{"formula": "Mo((CH3)3CN)2Cl2 adsorbed on Mo(110) precovered with 14.3 Zn per nm²", "case": "surface cell area 1.75 nm²", "xc": "rev-vdW-DF2", "remark": "this method missed its lab check on clean surfaces; an adsorbed state may be short-lived", "binding energy to the surface (negative if bound) [eV]": -1.39}
{"formula": "OH adsorbed on bare amorphous HfO2", "case": "coverage 0.84 per nm², intact", "xc": "HSE06-D3//r²SCAN+rVV10", "remark": "not checked against measurements; one small patch, and a learned potential made the glass", "ΔE_ads (negative means binding) [eV]": -1.81}
{"formula": "CH3 adsorbate on the Ir(111) slab with a pre-existing adlayer of 1.9 Cp rings/nm²", "case": "surface cell area 1.61 nm²", "xc": "optB88-vdW//rev-vdW-DF2", "remark": "the same calculation in rev-vdW-DF2 missed its lab check on clean surfaces; the layer has a lower arrangement that the search missed", "binding energy to the surface (negative if bound) [eV]": -2.13}
{"formula": "I* on Rh(111) at an acac* precoverage of 1.9 nm⁻²", "case": "1.57 nm² cell, acac: acetylacetonate", "xc": "RPBE//rev-vdW-DF2", "remark": "the same calculation in rev-vdW-DF2 missed its lab check on clean surfaces", "binding energy to the surface (negative if bound) [eV]": -2.39}
{"formula": "Co(CO)4 adsorbed on the H-precovered (12.8 nm⁻²), Co/Si-terminated CoSi(100) surface", "case": "surface cell area 1.17 nm²", "xc": "optB88-vdW//rev-vdW-DF2", "remark": "the same calculation in rev-vdW-DF2 missed its lab check on clean surfaces; the layer rearranges into a higher form than its reference, and a lower one may exist; it may split as it lands", "binding energy to the surface (negative if bound) [eV]": -1.23}
{"formula": "Si(OEt)4 adsorbed on hydroxylated bixbyite In2O3(111), with 3.4 bridging OH per nm²", "case": "adsorbed as the whole molecule, 0.56 per square nanometre", "xc": "HSE06-D3//r²SCAN+rVV10", "remark": "not checked against measurements", "ΔE_ads (negative means binding) [eV]": -1.96}
{"formula": "CH3NC(CH3)NCH2 adsorbed on O-precovered Ru(10-15) with 3.0 O atoms per nm²", "case": "surface cell area 1.35 nm²", "xc": "RPBE//rev-vdW-DF2", "remark": "the same calculation in rev-vdW-DF2 missed its lab check on clean surfaces", "binding energy to the surface (negative if bound) [eV]": -1.20, "shift in adsorption energy vs. the clean surface (positive if weaker) [eV]": 1.11}
{"formula": "Si2Cl6 adsorbed on Si-terminated CoSi2(111) precovered with 3.4 acac per nm²", "case": "1.49 nm² cell, acac: acetylacetonate", "xc": "r²SCAN+rVV10//rev-vdW-DF2", "remark": "the same calculation in rev-vdW-DF2 missed its lab check on clean surfaces; the surface itself rearranges; the layer rearranges into a lower form than its reference; the layer has a lower arrangement that the search missed", "binding energy to the surface (negative if bound) [eV]": -0.48}
{"formula": "Al(CH3)3 adsorbed on Al-terminated γ-TiAl(110) precovered with 3.7 CH3CH(CH3)O per nm²", "case": "surface cell area 1.37 nm²", "xc": "optB88-vdW//rev-vdW-DF2", "remark": "the same calculation in rev-vdW-DF2 missed its lab check on clean surfaces; an adsorbed state may be short-lived; it may split as it lands; the search may have missed a lower arrangement of the layer", "binding energy to the surface (negative if bound) [eV]": -0.52}
{"formula": "Ru(acac)2(CO)2 adsorbed on Al/Ru-terminated RuAl(110)", "case": "acac: acetylacetonate", "xc": "r²SCAN+rVV10//rev-vdW-DF2", "remark": "the same calculation in rev-vdW-DF2 missed its lab check; the slab's lower magnetic state isn't used", "binding energy to the surface (negative if bound) [eV]": -3.69, "energy of formation from Ru(s), CH4(g), H2O(g) and H2(g) [eV]": 12.51}
{"formula": "SiMe3(NHSiMe3) adsorbed on bare hexagonal La2O3(0001)", "case": "adsorbed as the whole molecule, 0.83 per square nanometre", "xc": "ωB97M-V//r²SCAN+rVV10", "remark": "not checked against measurements", "ΔE_ads (negative means binding) [eV]": -0.95}
{"formula": "Cl2 on GaN(0001) with 75% of top Ga sites capped by OH and 25% by H2O", "case": "adsorbed as the whole molecule, 0.95 per square nanometre", "xc": "HSE06-D3//r²SCAN+rVV10", "remark": "not checked against measurements; the slab has an unscreened polarization field; the surface is metastable, as it has a lower form", "ΔE_ads (negative means binding) [eV]": -0.35}
{"formula": "iPrOH adsorbed on a free monolayer of WS2", "case": "adsorbed as the whole molecule, 0.72 per square nanometre", "xc": "RPBE-D3//r²SCAN+rVV10", "remark": "not checked against measurements", "ΔE_ads (negative means binding) [eV]": -0.36}
{"formula": "O3 on chlorinated α-Al2O3(0001) (5.1 nm⁻² terminal Cl, 5.1 nm⁻² bridging OH)", "case": "adsorbed as the whole molecule, 0.73 per square nanometre", "xc": "ωB97M-V//r²SCAN+rVV10", "remark": "not checked against measurements", "ΔE_ads (negative means binding) [eV]": -0.35}
{"formula": "CO2 on clean GaAs(110)", "case": "adsorbed as the whole molecule, 0.74 per square nanometre", "xc": "rev-vdW-DF2//r²SCAN+rVV10", "remark": "the same calculation in r2SCAN+rVV10 missed its lab check", "ΔE_ads (negative means binding) [eV]": -0.22}
{"formula": "Ti(C6H6)2 adsorbed on a silicon-terminated C54 TiSi2(111) surface already carrying 7.7 CH3 per square nanometer", "case": "surface cell area 1.82 nm²", "xc": "optB88-vdW//rev-vdW-DF2", "remark": "the same calculation in rev-vdW-DF2 missed its lab check on clean surfaces; the surface itself rearranges", "binding energy to the surface (negative if bound) [eV]": -0.74}
{"formula": "GeH4 on the (111) face of fluorinated bixbyite Y2O3 with 3.1 bridging F/nm²", "case": "adsorbed as the whole molecule, 0.52 per square nanometre", "xc": "r²SCAN+rVV10", "remark": "not checked against measurements", "ΔE_ads (negative means binding) [eV]": -0.46}
{"formula": "N adatom on a bare GaSb(110) slab", "case": "surface concentration 0.63E14 cm-2", "xc": "RPBE-D3//r²SCAN+rVV10", "remark": "the same calculation in r2SCAN+rVV10 missed its lab check; a bond of the surface opens", "ΔE_ads (negative means binding) [eV]": -3.39, "adsorption energy relative to ½ N2 [eV]": 1.67}
{"formula": "Cu(hfac)(vtms) adsorbed on Al-terminated θ-CuAl2(001) precovered with 1.6 hfac per nm²", "case": "1.83 nm² cell, hfac: hexafluoroacetylacetonate, vtms: vinyltrimethylsilane, SiC5H12", "xc": "r²SCAN+rVV10//rev-vdW-DF2", "remark": "the same calculation in rev-vdW-DF2 missed its lab check on clean surfaces; the surface itself rearranges; the layer rearranges into a higher form than its reference, and a lower one may exist", "binding energy to the surface (negative if bound) [eV]": -2.90}
{"formula": "SiMe3(NMe2) adsorbed on β-Si3N4(0001) with 6.0 Si-H and 6.0 NH per nm²", "case": "coverage 0.67 per nm², intact", "xc": "rev-vdW-DF2//r²SCAN+rVV10", "remark": "not checked against measurements", "ΔE_ads (negative means binding) [eV]": -0.53}
{"formula": "InMe3 adsorbed on fluorinated wurtzite ZnO(0001), with 5.6 bridging F per nm²", "case": "adsorbed as the whole molecule, 0.92 per square nanometre", "xc": "rev-vdW-DF2//r²SCAN+rVV10", "remark": "not checked against measurements; the slab has an unscreened polarization field; at best metastable, as a reacted form is lower in r2SCAN+rVV10; a bond of the surface opens", "ΔE_ads (negative means binding) [eV]": -1.14}
{"formula": "AlCpI2 adsorbed on Al-terminated D023-ZrAl3(110)", "xc": "RPBE//rev-vdW-DF2", "remark": "the same calculation in rev-vdW-DF2 missed its lab check; some starts fell apart, so it may be short-lived", "binding energy to the surface (negative if bound) [eV]": -1.09, "energy of formation from Al(s), CH4(g), HI(g) and H2(g) [eV]": 3.53}
{"formula": "ZnEt2 adsorbed on AlN(0001), with three F for every four top Al atoms", "case": "adsorbed as the whole molecule, 1.00 per square nanometre", "xc": "HSE06-D3//r²SCAN+rVV10", "remark": "not checked against measurements; the slab has an unscreened polarization field; at best metastable, as a reacted form is lower in r2SCAN+rVV10; a bond of the surface opens", "ΔE_ads (negative means binding) [eV]": -2.65}
{"formula": "N(CH3)2-precovered (3.6 nm⁻²), Al-terminated Al3Ta(110) with adsorbed AlH(CH3)2", "case": "surface cell area 1.4 nm²", "xc": "RPBE//rev-vdW-DF2", "remark": "the same calculation in rev-vdW-DF2 missed its lab check on clean surfaces", "binding energy to the surface (negative if bound) [eV]": 0.31, "shift in adsorption energy vs. the clean surface (positive if weaker) [eV]": 1.32}